First-principles data

According to r2SCAN ΔSCF on r2SCAN+rVV10 geometries, a surface Ru atom (bonded to H, 6 Al and 4 Ru, and to C and Al of the adsorbate; 0.2 Å above the adsorbate-free surface's top heavy atom) beside intact adsorbed AlEt3 on bare RuAl (110) substrate (coverage 1.00 per nm²) (remark: its lab check passed, but had no case like this) has a ruthenium 3d5/2 core-electron binding energy shift (ΔCEBE) from the same level in the substrate of 0.17 eV, an initial-state contribution to the Ru 3d5/2 core-level shift relative to the substrate peak of 0.26 eV and a final-state contribution to the Ru 3d5/2 core-level shift relative to the substrate peak of -0.09 eV.
According to r2SCAN ΔSCF on r2SCAN+rVV10 geometries, a Ru atom (in C2HO3Ru; bonded to 2 C and O, and to 2 O of the surface) of the adsorbed product of the step O-Ru(C5H5)(CO)2* + H2O → O-Ru(OH)(CO)2* + CpH (earlier: RuCpEt(CO)2 binds at O-H and loses Et as C2H6) on α-cristobalite SiO2(101) with 4.9 single silanols per nm² (coverage 0.61 per nm²) (remark: not checked against measurements; the product may have lower forms; less sure for a transition metal in a compound) has a core-level Ru 3d5/2 binding-energy shift (relative to Ru bonded to 8 C in gaseous RuCpEt(CO)2) of 2.20 eV, an initial-state part of the Ru 3d5/2 shift (relative to Ru bonded to 8 C in gaseous RuCpEt(CO)2) of 2.24 eV and a final-state (screening) part of the Ru 3d5/2 shift (relative to Ru bonded to 8 C in gaseous RuCpEt(CO)2) of -0.04 eV.
According to PBEsol ΔSCF on r2SCAN+rVV10 geometries, a Ru atom (in O3Ru; bonded to 3 O, and to 2 Ru of the surface) of the adsorbed product of the step RuO4 → RuO3* + O* on bare Ru(0001) surface (coverage 0.99 per nm²) (remark: not checked against measurements; the product may have lower forms; less sure for a transition metal in a compound) has a shift in Ru 3d5/2 core ionisation energy (binding energy plus adsorbate-free surface work function) relative to ruthenium attached to 4 O in RuO4 gas of -8.23 eV.
At the r2SCAN ΔSCF on r2SCAN+rVV10 geometries level, a Ru atom (bonded to 10 C, and to Zn of the surface) of intact adsorbed Ru(EtCp)2 on clean surface of InGaZnO4 in the amorphous phase (coverage 0.86 per nm²) (remark: not checked against measurements; one small patch, and a learned potential made the glass; a bond of the surface opens; less sure for a transition metal in a compound) shows a core-level Ru 3d5/2 binding-energy shift (relative to Ru bonded to 10 C in gaseous Ru(EtCp)2) of 1.71 eV, an initial-state part of the Ru 3d5/2 shift (relative to Ru bonded to 10 C in gaseous Ru(EtCp)2) of 2.73 eV and a final-state (screening) part of the Ru 3d5/2 shift (relative to Ru bonded to 10 C in gaseous Ru(EtCp)2) of -1.02 eV.